Relaxed structures from a DFT study of interstitial B at the Si core of the Frank partial of vacancy type in SiC (P63mc)

They can include metastable forms and reference structures, such as a clean host or a free molecule. Learned potentials proposed many of the starting structures, and made any amorphous part.

The defect in the perfect supercell (BC384Si384, charge -3), relaxed in r2SCAN with forces of up to 0.13 eV/Å left:
769
Lattice="15.992 -20.1532 0 15.992 20.1532 0 0 0 12.3107" pbc="T T T"
C 17.788 -15.725 -0.001
C 10.662 -13.228 0.001
C 21.327 -13.225 0
C 10.663 -8.19 -0.001
C 15.992 -8.188 -0.001
C 21.322 -8.188 0.001
Si 7.109 -7.558 0
Si 12.438 -7.56 0
Si 17.769 -7.557 0.001
Si 23.1 -7.557 0.002
C 7.11 -5.664 0.002
C 12.437 -5.665 0.004
C 17.765 -5.663 0.004
C 23.095 -5.664 0.004
Si 5.333 -5.039 0.002
Si 10.661 -5.04 0.003
Si 15.989 -5.04 0.003
Si 21.32 -5.037 0.003
C 10.663 -3.152 0
C 15.987 -3.151 0.001
C 21.312 -3.15 0.001
Si 14.213 -2.52 0
Si 19.538 -2.519 0.001
Si 24.86 -2.522 0.001
C 10.666 1.888 -0.001
C 15.989 1.888 0
C 21.312 1.889 -0.001
C 26.639 1.889 0.007
Si 12.44 2.519 0
Si 17.765 2.519 0.001
Si 23.091 2.517 0.001
Si 28.435 2.503 -0.001
C 7.114 4.415 0.002
C 12.438 4.413 0.004
C 17.765 4.414 0.004
C 23.093 4.415 0.004
C 28.428 4.409 0.002
Si 5.337 5.04 0.001
Si 10.663 5.038 0.003
Si 15.99 5.038 0.004
Si 21.319 5.038 0.004
Si 26.652 5.034 0.004
C 10.663 6.925 0.001
C 15.992 6.926 0.001
C 21.321 6.927 0.001
Si 8.887 7.558 0
Si 14.216 7.558 0
Si 19.546 7.559 0.001
Si 24.877 7.556 0.001
Si 10.664 10.076 -0.001
C 10.661 11.959 0
C 21.325 11.965 -0.001
Si 12.44 12.594 0.002
Si 17.768 12.599 0
C 12.438 14.479 0.011
C 17.771 14.491 0.001
Si 15.99 15.13 0.006
C 15.98 17.012 0.004
Si 14.149 17.692 0.044
B 28.168 -0.877 0.951
Si 29.642 0.105 1.446
Si 15.152 -17.594 1.531
C 15.128 -15.709 1.538
Si 13.332 -15.121 1.538
Si 18.668 -15.109 1.54
C 13.33 -13.227 1.538
C 18.663 -13.221 1.539
Si 11.552 -12.598 1.538
Si 16.885 -12.592 1.538
C 11.553 -10.702 1.535
C 16.884 -10.698 1.535
C 22.213 -10.702 1.536
Si 7.998 -10.078 1.536
Si 13.329 -10.078 1.536
Si 18.661 -10.075 1.536
C 7.997 -8.189 1.538
C 13.327 -8.189 1.538
C 18.657 -8.187 1.539
C 23.985 -8.194 1.54
Si 9.774 -7.56 1.539
Si 15.104 -7.559 1.539
Si 20.435 -7.556 1.54
Si 25.763 -7.564 1.543
C 9.773 -5.665 1.542
C 15.101 -5.664 1.542
C 20.429 -5.663 1.543
C 25.758 -5.68 1.547
Si 7.997 -5.04 1.541
Si 13.325 -5.041 1.542
Si 18.654 -5.039 1.542
Si 23.989 -5.035 1.544
C 8.001 -3.152 1.538
C 13.325 -3.152 1.539
C 18.65 -3.151 1.541
C 2.676 -3.15 1.536
C 23.976 -3.146 1.546
Si 27.485 -2.608 1.464
Si 6.225 -2.519 1.537
Si 11.55 -2.519 1.538
Si 16.876 -2.519 1.54
Si 22.202 -2.517 1.543
C 0.937 -0.617 1.528
C 6.234 -0.624 1.533
C 11.553 -0.625 1.534
C 16.871 -0.625 1.536
C 22.171 -0.624 1.54
Si 2.698 0.003 1.534
Si 8.006 0 1.534
Si 13.327 0 1.536
Si 18.646 -0.001 1.538
Si 23.947 -0.008 1.547
C 2.689 1.895 1.534
C 8.005 1.889 1.537
C 13.327 1.888 1.538
C 18.651 1.888 1.54
C 23.973 1.887 1.541
C 29.38 1.956 1.533
Si 4.458 2.522 1.537
Si 9.778 2.519 1.538
Si 15.102 2.519 1.54
Si 20.428 2.518 1.541
Si 25.752 2.515 1.543
C 4.452 4.418 1.541
C 9.776 4.413 1.542
C 15.102 4.413 1.543
C 20.429 4.414 1.543
C 25.758 4.414 1.543
Si 8 5.038 1.541
Si 13.326 5.038 1.542
Si 18.654 5.038 1.543
Si 23.984 5.036 1.543
C 7.999 6.926 1.539
C 13.328 6.925 1.54
C 18.657 6.927 1.54
C 23.987 6.927 1.54
Si 6.222 7.559 1.539
Si 11.551 7.557 1.539
Si 16.881 7.559 1.54
Si 22.211 7.558 1.539
C 11.552 9.448 1.537
C 16.883 9.451 1.537
C 22.213 9.452 1.536
Si 7.998 10.075 1.537
Si 13.329 10.075 1.538
Si 18.659 10.078 1.537
C 13.33 11.957 1.541
C 18.659 11.965 1.538
Si 15.111 12.588 1.538
Si 20.435 12.596 1.538
C 15.12 14.466 1.54
C 20.438 14.49 1.541
Si 18.659 15.117 1.539
Si 16.883 17.636 1.528
C 29.337 -3.221 1.596
C 26.857 -0.817 1.594
Si 13.341 15.088 1.564
C 16.017 -18.256 3.072
Si 17.788 -17.63 3.075
C 17.78 -15.733 3.08
Si 16.003 -15.106 3.081
C 10.662 -13.227 3.078
C 15.998 -13.219 3.079
C 21.327 -13.226 3.078
Si 14.218 -12.596 3.076
Si 19.55 -12.592 3.078
C 8.887 -10.701 3.075
C 14.218 -10.701 3.074
C 19.549 -10.699 3.075
Si 10.664 -10.079 3.075
Si 15.995 -10.077 3.075
Si 21.326 -10.075 3.076
C 10.663 -8.19 3.077
C 15.992 -8.188 3.077
C 21.322 -8.188 3.079
Si 7.108 -7.558 3.077
Si 12.439 -7.559 3.078
Si 17.768 -7.558 3.078
Si 23.1 -7.557 3.079
C 7.11 -5.664 3.08
C 12.437 -5.665 3.081
C 17.764 -5.663 3.082
C 23.094 -5.664 3.082
Si 26.648 -5.055 3.093
Si 5.332 -5.039 3.079
Si 10.661 -5.04 3.08
Si 15.989 -5.04 3.081
Si 21.32 -5.038 3.082
C 5.339 -3.151 3.076
C 10.663 -3.152 3.077
C 15.987 -3.151 3.079
C 21.312 -3.15 3.083
C 26.643 -3.192 3.094
Si 3.56 -2.518 3.074
Si 8.888 -2.519 3.076
Si 14.213 -2.52 3.078
Si 19.538 -2.519 3.081
Si 24.878 -2.508 3.079
C 3.578 -0.623 3.074
C 8.892 -0.625 3.072
C 14.212 -0.626 3.074
C 19.525 -0.625 3.079
C 24.738 -0.616 3.148
C 30.271 -0.624 3.073
Si 0.048 0.002 3.075
Si 5.347 0.001 3.074
Si 10.665 0 3.074
Si 15.987 0 3.076
Si 21.3 -0.002 3.084
Si 26.495 0.019 3.13
C 5.345 1.89 3.076
C 10.666 1.888 3.076
C 15.989 1.888 3.078
C 21.311 1.889 3.081
C 26.642 1.901 3.083
Si 7.117 2.519 3.077
Si 12.44 2.519 3.078
Si 17.765 2.519 3.079
Si 23.09 2.517 3.083
Si 28.437 2.508 3.07
C 7.113 4.414 3.081
C 12.438 4.413 3.082
C 17.765 4.414 3.082
C 23.093 4.415 3.083
C 28.429 4.411 3.077
Si 5.337 5.039 3.08
Si 10.663 5.038 3.081
Si 15.99 5.038 3.081
Si 21.319 5.038 3.082
Si 26.652 5.034 3.08
C 10.663 6.925 3.079
C 15.992 6.926 3.079
C 21.321 6.928 3.079
Si 8.886 7.557 3.078
Si 14.216 7.558 3.079
Si 19.545 7.559 3.078
Si 24.877 7.557 3.078
C 8.885 9.448 3.076
C 14.218 9.449 3.077
C 19.548 9.453 3.075
Si 10.662 10.073 3.077
Si 15.994 10.076 3.078
Si 21.324 10.077 3.075
C 10.659 11.954 3.081
C 15.996 11.96 3.081
C 21.324 11.965 3.077
Si 12.437 12.587 3.083
Si 17.77 12.598 3.078
C 12.432 14.467 3.093
C 17.774 14.489 3.081
Si 15.994 15.117 3.075
C 16.009 17.005 3.079
Si 14.219 17.619 3.074
Si 15.11 -17.637 4.607
C 15.107 -15.738 4.614
Si 13.326 -15.12 4.615
Si 18.663 -15.114 4.619
C 13.328 -13.228 4.615
C 18.662 -13.224 4.617
Si 11.551 -12.598 4.615
Si 16.885 -12.592 4.617
C 11.553 -10.702 4.613
C 16.884 -10.699 4.614
C 22.213 -10.702 4.614
Si 7.998 -10.077 4.614
Si 13.329 -10.078 4.614
Si 18.661 -10.075 4.614
C 7.998 -8.189 4.616
C 13.327 -8.19 4.616
C 18.657 -8.188 4.617
C 23.985 -8.194 4.618
Si 9.774 -7.559 4.616
Si 15.103 -7.559 4.617
Si 20.434 -7.557 4.618
Si 25.763 -7.563 4.622
C 9.773 -5.665 4.62
C 15.1 -5.664 4.62
C 20.428 -5.664 4.621
C 25.754 -5.679 4.629
Si 7.997 -5.04 4.619
Si 13.325 -5.041 4.619
Si 18.653 -5.039 4.62
Si 23.984 -5.038 4.623
C 8.001 -3.151 4.616
C 13.325 -3.152 4.617
C 18.649 -3.151 4.619
C 23.975 -3.154 4.622
C 2.676 -3.15 4.617
C 29.32 -3.144 4.626
Si 6.225 -2.519 4.615
Si 11.551 -2.52 4.615
Si 16.875 -2.519 4.617
Si 22.201 -2.52 4.624
Si 27.532 -2.529 4.599
C 0.921 -0.623 4.616
C 6.234 -0.625 4.612
C 11.553 -0.625 4.611
C 16.87 -0.625 4.615
C 22.154 -0.625 4.641
C 27.522 -0.625 4.588
Si 2.688 0.001 4.614
Si 8.006 0 4.612
Si 13.326 0 4.613
Si 18.644 0 4.618
Si 29.314 -0.004 4.578
C 2.681 1.891 4.614
C 8.005 1.888 4.615
C 13.327 1.888 4.616
C 18.649 1.889 4.618
C 23.97 1.898 4.629
C 29.323 1.886 4.606
Si 4.453 2.52 4.616
Si 9.778 2.519 4.616
Si 15.102 2.519 4.617
Si 20.426 2.519 4.62
Si 25.755 2.526 4.624
C 4.449 4.415 4.62
C 9.775 4.413 4.62
C 15.102 4.414 4.621
C 20.428 4.416 4.621
C 25.757 4.42 4.623
Si 7.999 5.038 4.62
Si 13.326 5.038 4.62
Si 18.654 5.039 4.62
Si 23.982 5.039 4.621
C 7.999 6.926 4.618
C 13.328 6.926 4.618
C 18.656 6.928 4.618
C 23.986 6.929 4.617
Si 6.222 7.558 4.617
Si 11.552 7.558 4.617
Si 16.881 7.559 4.618
Si 22.21 7.559 4.617
C 11.553 9.449 4.616
C 16.883 9.452 4.616
C 22.213 9.453 4.614
Si 7.998 10.075 4.615
Si 13.33 10.076 4.617
Si 18.659 10.079 4.615
C 13.329 11.96 4.621
C 18.66 11.966 4.617
Si 15.103 12.599 4.616
Si 20.435 12.597 4.617
C 15.104 14.492 4.618
C 20.438 14.49 4.619
Si 13.323 15.12 4.617
Si 18.659 15.116 4.618
Si 16.889 17.635 4.614
Si 23.916 0.004 4.656
C 15.998 -18.264 6.148
C 3.575 -0.624 6.15
C 8.896 -0.626 6.149
C 30.205 -0.621 6.133
Si 0.005 -0.002 6.141
Si 26.647 -0.005 6.148
Si 28.43 2.512 6.148
Si 17.775 -17.636 6.151
C 17.773 -15.739 6.156
Si 15.994 -15.118 6.155
C 10.662 -13.226 6.156
C 15.995 -13.227 6.154
C 21.327 -13.226 6.156
Si 14.217 -12.598 6.154
Si 19.55 -12.594 6.155
C 8.887 -10.701 6.152
C 14.218 -10.702 6.152
C 19.549 -10.7 6.152
Si 10.664 -10.078 6.152
Si 15.994 -10.077 6.152
Si 21.325 -10.076 6.153
C 10.663 -8.19 6.154
C 15.991 -8.189 6.155
C 21.321 -8.19 6.156
Si 7.109 -7.558 6.155
Si 12.439 -7.56 6.155
Si 17.768 -7.558 6.156
Si 23.099 -7.558 6.157
C 7.109 -5.664 6.158
C 12.437 -5.665 6.159
C 17.763 -5.664 6.159
C 23.091 -5.666 6.161
Si 5.332 -5.038 6.158
Si 10.661 -5.041 6.158
Si 15.988 -5.04 6.158
Si 21.317 -5.04 6.161
Si 26.648 -5.035 6.158
C 5.338 -3.15 6.155
C 10.664 -3.152 6.155
C 15.986 -3.151 6.156
C 21.309 -3.153 6.161
C 26.649 -3.147 6.158
Si 3.561 -2.518 6.154
Si 8.889 -2.52 6.154
Si 14.212 -2.52 6.155
Si 19.535 -2.519 6.159
Si 24.869 -2.521 6.155
C 14.21 -0.626 6.151
C 19.518 -0.625 6.162
C 24.86 -0.623 6.161
Si 5.346 0 6.151
Si 10.667 0 6.151
Si 15.983 0 6.153
Si 21.29 0.001 6.168
C 5.343 1.889 6.153
C 10.667 1.888 6.154
C 15.987 1.889 6.155
C 21.308 1.892 6.161
C 26.649 1.888 6.154
Si 7.116 2.519 6.154
Si 12.44 2.519 6.155
Si 17.762 2.521 6.157
Si 23.088 2.526 6.162
C 7.112 4.414 6.159
C 12.439 4.413 6.159
C 17.764 4.415 6.16
C 23.09 4.421 6.162
C 28.429 4.412 6.155
Si 5.335 5.038 6.158
Si 10.663 5.038 6.158
Si 15.989 5.039 6.159
Si 21.316 5.041 6.16
Si 26.651 5.037 6.158
C 10.664 6.925 6.156
C 15.992 6.927 6.157
C 21.32 6.93 6.157
Si 8.888 7.559 6.155
Si 14.216 7.559 6.157
Si 19.545 7.56 6.156
Si 24.877 7.558 6.155
C 8.888 9.451 6.153
C 14.218 9.451 6.155
C 19.548 9.454 6.153
Si 10.665 10.077 6.155
Si 15.993 10.08 6.154
Si 21.324 10.078 6.153
C 10.663 11.961 6.158
C 15.993 11.967 6.156
C 21.325 11.966 6.155
Si 12.438 12.6 6.157
Si 17.769 12.599 6.155
C 12.436 14.493 6.162
C 17.77 14.493 6.158
Si 15.99 15.12 6.157
C 15.995 17.008 6.155
Si 14.211 17.637 6.157
Si 15.107 -17.638 7.69
C 15.105 -15.74 7.695
Si 13.326 -15.12 7.695
Si 18.66 -15.116 7.695
C 13.328 -13.228 7.693
C 18.661 -13.226 7.693
Si 11.551 -12.597 7.694
Si 16.883 -12.596 7.692
C 11.553 -10.702 7.691
C 16.883 -10.701 7.69
C 22.215 -10.701 7.691
Si 7.999 -10.077 7.692
Si 13.329 -10.079 7.691
Si 18.66 -10.076 7.691
C 7.998 -8.189 7.693
C 13.327 -8.19 7.693
C 18.655 -8.189 7.694
C 23.988 -8.19 7.695
Si 9.774 -7.56 7.694
Si 15.103 -7.559 7.695
Si 20.433 -7.559 7.695
Si 25.766 -7.555 7.696
C 9.774 -5.665 7.697
C 15.1 -5.664 7.698
C 20.425 -5.666 7.698
C 25.762 -5.662 7.699
Si 7.998 -5.04 7.696
Si 13.325 -5.04 7.697
Si 18.651 -5.04 7.697
Si 23.984 -5.038 7.698
C 8.003 -3.152 7.693
C 13.325 -3.152 7.695
C 18.645 -3.153 7.696
C 23.979 -3.15 7.698
C 2.671 -3.147 7.693
C 29.318 -3.145 7.702
Si 6.227 -2.519 7.692
Si 11.551 -2.519 7.693
Si 16.872 -2.519 7.695
Si 22.203 -2.52 7.696
Si 27.535 -2.52 7.703
C 0.9 -0.622 7.679
C 6.241 -0.625 7.684
C 11.553 -0.625 7.69
C 16.864 -0.625 7.692
C 22.194 -0.623 7.694
C 27.54 -0.622 7.688
Si 2.678 -0.001 7.684
Si 8.01 0 7.687
Si 13.326 0 7.691
Si 18.635 0.001 7.694
Si 23.978 0 7.695
Si 29.322 -0.003 7.681
C 2.676 1.889 7.688
C 8.007 1.888 7.691
C 13.327 1.888 7.694
C 18.646 1.89 7.695
C 23.979 1.893 7.695
C 29.32 1.888 7.689
Si 4.451 2.518 7.691
Si 9.779 2.519 7.693
Si 15.102 2.519 7.695
Si 20.423 2.523 7.696
Si 25.76 2.518 7.693
C 4.447 4.415 7.696
C 9.776 4.413 7.697
C 15.101 4.414 7.698
C 20.426 4.418 7.699
C 25.76 4.416 7.697
Si 8 5.038 7.696
Si 13.326 5.038 7.698
Si 18.652 5.041 7.698
Si 23.984 5.04 7.698
C 8 6.927 7.694
C 13.328 6.926 7.696
C 18.655 6.929 7.696
C 23.988 6.929 7.695
Si 6.223 7.559 7.693
Si 11.552 7.558 7.695
Si 16.88 7.561 7.695
Si 22.211 7.559 7.695
C 11.554 9.449 7.692
C 16.883 9.454 7.692
C 22.214 9.453 7.691
Si 8 10.078 7.692
Si 13.329 10.08 7.693
Si 18.659 10.08 7.692
C 13.327 11.967 7.697
C 18.659 11.967 7.694
Si 15.103 12.602 7.696
Si 20.435 12.597 7.694
C 15.103 14.495 7.699
C 20.436 14.491 7.697
Si 13.322 15.122 7.702
Si 18.657 15.118 7.697
Si 16.881 17.637 7.695
C 16.003 -18.263 9.227
Si 17.78 -17.635 9.229
C 17.774 -15.737 9.235
Si 15.995 -15.116 9.234
C 10.662 -13.227 9.233
C 15.996 -13.225 9.231
C 21.327 -13.225 9.231
Si 14.217 -12.598 9.232
Si 19.55 -12.593 9.23
C 8.887 -10.701 9.23
C 14.218 -10.702 9.229
C 19.549 -10.7 9.229
Si 10.664 -10.079 9.23
Si 15.994 -10.077 9.229
Si 21.325 -10.076 9.23
C 10.663 -8.19 9.232
C 15.991 -8.189 9.232
C 21.321 -8.19 9.233
Si 7.109 -7.558 9.233
Si 12.439 -7.559 9.233
Si 17.768 -7.558 9.234
Si 23.098 -7.558 9.233
C 7.11 -5.664 9.235
C 12.437 -5.665 9.236
C 17.763 -5.664 9.237
C 23.09 -5.667 9.234
Si 5.333 -5.039 9.235
Si 10.661 -5.041 9.236
Si 15.988 -5.04 9.236
Si 21.316 -5.04 9.234
Si 26.65 -5.029 9.241
C 5.34 -3.151 9.231
C 10.664 -3.152 9.233
C 15.986 -3.152 9.235
C 21.306 -3.153 9.231
C 26.652 -3.14 9.245
Si 3.562 -2.518 9.23
Si 8.889 -2.519 9.231
Si 14.212 -2.52 9.233
Si 19.534 -2.519 9.232
Si 24.873 -2.52 9.24
C 3.593 -0.624 9.209
C 8.894 -0.625 9.227
C 14.21 -0.626 9.23
C 19.52 -0.624 9.225
C 24.86 -0.621 9.23
C 30.216 -0.62 9.217
Si 0.017 -0.002 9.223
Si 5.355 0 9.219
Si 10.666 0 9.229
Si 15.983 0 9.232
Si 21.293 0.001 9.223
Si 26.644 0.005 9.224
C 5.347 1.89 9.226
C 10.666 1.888 9.232
C 15.987 1.889 9.234
C 21.309 1.892 9.23
C 26.649 1.895 9.231
Si 7.118 2.52 9.229
Si 12.44 2.519 9.233
Si 17.762 2.521 9.235
Si 23.088 2.524 9.229
Si 28.433 2.516 9.233
C 7.114 4.415 9.235
C 12.439 4.413 9.237
C 17.764 4.415 9.238
C 23.091 4.42 9.235
C 28.43 4.414 9.235
Si 5.337 5.04 9.233
Si 10.663 5.038 9.236
Si 15.989 5.039 9.237
Si 21.317 5.041 9.236
Si 26.652 5.035 9.235
C 10.664 6.926 9.234
C 15.991 6.927 9.234
C 21.321 6.929 9.234
Si 8.887 7.558 9.233
Si 14.216 7.56 9.234
Si 19.545 7.56 9.234
Si 24.877 7.557 9.234
C 8.888 9.451 9.23
C 14.218 9.452 9.231
C 19.548 9.454 9.23
Si 10.665 10.076 9.23
Si 15.994 10.081 9.232
Si 21.325 10.078 9.23
C 10.663 11.959 9.231
C 15.993 11.967 9.233
C 21.325 11.965 9.232
Si 12.438 12.602 9.238
Si 17.769 12.6 9.234
C 12.436 14.495 9.243
C 17.77 14.493 9.236
Si 15.989 15.122 9.24
C 15.995 17.01 9.236
Si 14.211 17.639 9.247
C 0.976 -0.621 10.72
Si 2.718 0.003 10.743
Si 23.92 0.005 10.736
Si 15.118 -17.633 10.771
C 15.109 -15.734 10.775
Si 13.327 -15.12 10.775
Si 18.667 -15.11 10.77
C 13.329 -13.228 10.772
C 18.663 -13.221 10.769
Si 11.551 -12.598 10.772
Si 16.885 -12.591 10.768
C 11.553 -10.702 10.769
C 16.885 -10.698 10.767
C 22.213 -10.702 10.769
Si 7.998 -10.078 10.769
Si 13.329 -10.078 10.769
Si 18.661 -10.075 10.768
C 7.998 -8.189 10.771
C 13.327 -8.19 10.771
C 18.657 -8.188 10.772
C 23.984 -8.195 10.772
Si 9.774 -7.559 10.772
Si 15.103 -7.559 10.772
Si 20.434 -7.557 10.773
Si 25.761 -7.567 10.767
C 9.774 -5.665 10.775
C 15.1 -5.664 10.776
C 20.429 -5.663 10.775
C 25.751 -5.688 10.761
Si 7.997 -5.04 10.774
Si 13.325 -5.041 10.775
Si 18.654 -5.039 10.775
Si 23.982 -5.039 10.772
C 2.675 -3.151 10.77
C 8.002 -3.152 10.771
C 13.325 -3.152 10.773
C 18.649 -3.151 10.773
C 23.965 -3.154 10.766
C 29.317 -3.138 10.789
Si 6.226 -2.519 10.769
Si 11.55 -2.52 10.771
Si 16.875 -2.519 10.772
Si 22.197 -2.521 10.766
Si 27.544 -2.507 10.828
C 6.235 -0.624 10.763
C 11.552 -0.625 10.768
C 16.87 -0.625 10.769
C 22.158 -0.625 10.752
C 27.528 -0.612 10.78
Si 8.007 0 10.766
Si 13.326 0 10.77
Si 18.645 0 10.769
Si 29.35 0.003 10.779
C 2.692 1.895 10.761
C 8.005 1.889 10.769
C 13.327 1.888 10.772
C 18.649 1.889 10.772
C 23.971 1.896 10.763
C 29.328 1.893 10.769
Si 4.46 2.523 10.765
Si 9.779 2.519 10.771
Si 15.102 2.519 10.773
Si 20.427 2.519 10.772
Si 25.756 2.521 10.771
C 4.453 4.418 10.772
C 9.776 4.414 10.775
C 15.101 4.414 10.776
C 20.428 4.415 10.776
C 25.759 4.416 10.775
Si 8 5.039 10.774
Si 13.326 5.038 10.775
Si 18.654 5.039 10.776
Si 23.983 5.037 10.775
C 7.999 6.926 10.772
C 13.328 6.926 10.773
C 18.657 6.927 10.773
C 23.987 6.927 10.773
Si 6.222 7.558 10.771
Si 11.552 7.558 10.772
Si 16.881 7.559 10.772
Si 22.211 7.558 10.773
C 11.553 9.45 10.77
C 16.884 9.451 10.768
C 22.213 9.453 10.769
Si 7.997 10.075 10.77
Si 13.329 10.078 10.77
Si 18.659 10.079 10.769
C 13.328 11.962 10.772
C 18.659 11.966 10.771
Si 15.103 12.601 10.775
Si 20.435 12.597 10.771
C 15.103 14.493 10.778
C 20.438 14.49 10.774
Si 13.324 15.128 10.789
Si 18.659 15.117 10.775
Si 16.884 17.638 10.78
C 30.43 -0.586 12.201
C 16.041 -18.238 12.299
Si 17.802 -17.617 12.302
Si 16.007 -15.104 12.307
C 15.999 -13.217 12.306
Si 14.219 -12.596 12.309
Si 19.55 -12.592 12.309
C 8.887 -10.702 12.308
C 14.219 -10.701 12.307
C 19.549 -10.699 12.307
Si 10.664 -10.079 12.308
Si 15.995 -10.077 12.307
Si 21.325 -10.075 12.308
Si 26.635 -5.072 12.3
C 5.34 -3.151 12.309
C 26.592 -3.23 12.266
Si 3.562 -2.518 12.307
Si 8.888 -2.519 12.309
C 3.581 -0.622 12.299
C 8.892 -0.625 12.305
C 14.212 -0.625 12.307
C 19.526 -0.625 12.308
C 24.744 -0.625 12.254
Si 0.138 0.023 12.254
Si 5.349 0.001 12.304
Si 10.665 0 12.307
Si 15.987 0 12.309
Si 21.3 -0.002 12.307
Si 26.492 0.015 12.265
C 5.346 1.891 12.306
Si 7.117 2.52 12.309
C 8.886 9.45 12.308
C 14.218 9.449 12.308
C 19.548 9.453 12.308
Si 15.994 10.076 12.307
Si 21.324 10.077 12.308
C 15.996 11.958 12.307
